With HSE12s, we obtain for Pd<sub>2</sub>PtSn in P4/mmm a near-Fermi-level density of states (DOS, window half-width ≈ 0.4 eV) of 0.253 states/eV per atom.

With r²SCAN+SOC, we obtain for Ti<sub>6</sub>Nb<sub>2</sub>VZn<sub>3</sub> in Cmmm (under biaxial strain of +2.4% in the (001) plane, other dimensions fixed) a near-Fermi-level density of states (DOS, window half-width ≈ 0.4 eV) of 1.318 states/eV per atom, a total energy per atom referenced to zero strain of 15.28 meV atom⁻¹ and a ⟨σ<sub>∥</sub>⟩ (tension positive) of 5.887 GPa.

Calculations on Cr<sub>5</sub>MoSi<sub>2</sub> in P-4m2 with GGA-PBEsol yield a near-Fermi-level density of states (DOS, window half-width ≈ 0.4 eV) of 0.676 states/eV per atom, a G<sub>Hill</sub> of 156.2 GPa, a modulus of elasticity (Hill average) of 391.4 GPa, a highest Γ-point phonon frequency of the simulation cell of 427.7 cm^-1, an enthalpy of mixing ΔH<sub>mix</sub> from the Pm-3n end members Mo<sub>3</sub>Si and Cr<sub>3</sub>Si of 40.37 meV atom⁻¹ and a ν (Hill average) of 0.253.

Calculations on HfZr<sub>2</sub>Rh<sub>6</sub>Ga<sub>3</sub> in Immm with LDA yield a near-Fermi-level density of states (DOS, window half-width ≈ 0.4 eV) of 0.322 states/eV per atom.

With SOGGA, we obtain for Zr<sub>3</sub>Ti<sub>2</sub>Cu in P4/mmm a near-Fermi-level density of states (DOS, window half-width ≈ 0.4 eV) of 1.160 states/eV per atom.

With HSE, we obtain for YRh<sub>2</sub>GaBC in Fmm2 a near-Fermi-level density of states (DOS, window half-width ≈ 0.4 eV) of 0.227 states/eV per atom and a highest Γ-point phonon frequency of the simulation cell of 1086 cm^-1.

With rMS-RPBEl, we obtain for cubic dititanium carbide a near-Fermi-level density of states (DOS, window half-width ≈ 0.4 eV) of 0.525 states/eV per atom.

With HSE, we obtain for CaMg3Rh4N4 in I-42m a near-Fermi-level density of states (DOS, window half-width ≈ 0.4 eV) of 0.295 states/eV per atom and an enthalpy of mixing ΔH<sub>mix</sub> from the P42/mmc end members CaRhN and MgRhN of 7.301 meV atom⁻¹.

With WC, we obtain for Hf6C2O in P-31m a near-Fermi-level density of states (DOS, window half-width ≈ 0.4 eV) of 0.728 states/eV per atom.

Calculations on ZrTa<sub>3</sub>Si<sub>4</sub>Te<sub>4</sub> in I4mm (+1.2% isotropic strain within the (001) plane) with LDA yield a near-Fermi-level density of states (DOS, window half-width ≈ 0.4 eV) of 0.402 states/eV per atom.

Calculations on ZrTiV2O8 in P1 with PBEsol+SOC yield a near-Fermi-level density of states (DOS, window half-width ≈ 0.4 eV) of 0.376 states/eV per atom, a largest local magnetic moment (spin contribution) of 1.018 Bohr magnetons and a highest atom-resolved orbital moment m<sub>L</sub> in absolute value of 0.036 Bohr magnetons.

With HSE, we obtain for Mg2CoAl3 in P63/mmc a near-Fermi-level density of states (DOS, window half-width ≈ 0.4 eV) of 0.368 states/eV per atom.

With GGA-PBEsol, we obtain for HfZrPd<sub>3</sub>Ag in Imm2 a near-Fermi-level density of states (DOS, window half-width ≈ 0.4 eV) of 0.430 states/eV per atom, a highest Γ-point phonon frequency of the simulation cell of 195.4 cm^-1 and an enthalpy of mixing ΔH<sub>mix</sub> from the P4mm end members Hf<sub>2</sub>Pd<sub>3</sub>Ag and Zr<sub>2</sub>Pd<sub>3</sub>Ag of 0.025 meV atom⁻¹.

Calculations on Sc<sub>3</sub>Hf<sub>2</sub>ZrIr<sub>6</sub> in C2/m with HSE yield a near-Fermi-level density of states (DOS, window half-width ≈ 0.4 eV) of 0.320 states/eV per atom and an enthalpy of mixing ΔH<sub>mix</sub> from the Cmmm end members ScHfIr<sub>2</sub> and ScZrIr<sub>2</sub> of 0.045 meV atom⁻¹.

Calculations on WNb5C6 in P-6m2 with HSE yield a near-Fermi-level density of states (DOS, window half-width ≈ 0.4 eV) of 0.539 states/eV per atom.

With optB88-vdW, we obtain for TaVGa<sub>2</sub> in Pm a near-Fermi-level density of states (DOS, window half-width ≈ 0.4 eV) of 0.448 states/eV per atom.

Calculations on Mg<sub>3</sub>Cd<sub>3</sub>Zn<sub>4</sub>Sn<sub>2</sub> in I4/mmm with r²SCAN+rVV10 yield a near-Fermi-level density of states (DOS, window half-width ≈ 0.4 eV) of 0.315 states/eV per atom.

Calculations on Sn<sub>5</sub>Se<sub>6</sub> in C2/m with AM05 yield a near-Fermi-level density of states (DOS, window half-width ≈ 0.4 eV) of 0.422 states/eV per atom.

With GGA-PBEsol, we obtain for TaW<sub>2</sub>MoSi<sub>8</sub> in Pmmm a near-Fermi-level density of states (DOS, window half-width ≈ 0.4 eV) of 0.215 states/eV per atom, a G<sub>Hill</sub> of 177.9 GPa, a modulus of elasticity (Hill average) of 419.8 GPa, a ν (Hill average) of 0.180, a polycrystalline longitudinal elastic wave velocity v<sub>l</sub> of 7.173 km s⁻¹ and a transverse wave speed c<sub>T</sub> in a polycrystalline solid of 4.481 km s⁻¹.

Calculations on LaScGa2 in Cmmm with rVV10 yield a near-Fermi-level density of states (DOS, window half-width ≈ 0.4 eV) of 0.670 states/eV per atom.

Calculations on ordered PdTe<sub>1.75</sub>Se<sub>0.25</sub> in P3m1 with mBEEF yield a near-Fermi-level density of states (DOS, window half-width ≈ 0.4 eV) of 0.435 states/eV per atom.

Calculations on ZrSc7Bi4 in I-42m (on the lattice of ZrSc7Sb4) with GGA-PBEsol yield a near-Fermi-level density of states (DOS, window half-width ≈ 0.4 eV) of 0.852 states/eV per atom.

Calculations on SrCu<sub>2</sub>O<sub>3</sub> in Cmmm (under an applied pressure of 15 GPa) with GGA-PBEsol yield a near-Fermi-level density of states (DOS, window half-width ≈ 0.4 eV) of 0.292 states/eV per atom and a highest Γ-point phonon frequency of the simulation cell of 669.2 cm^-1.

Calculations on Hf5Zr3S4 in Cm with GGA-PBEsol yield a near-Fermi-level density of states (DOS, window half-width ≈ 0.4 eV) of 0.418 states/eV per atom, a G<sub>Hill</sub> of 54.05 GPa, a modulus of elasticity (Hill average) of 143.5 GPa, a highest Γ-point phonon frequency of the simulation cell of 383.4 cm^-1, an enthalpy of mixing ΔH<sub>mix</sub> from the P-3m1 end members Zr<sub>2</sub>S and Hf<sub>2</sub>S of 1.076 meV atom⁻¹ and a ν (Hill average) of 0.328.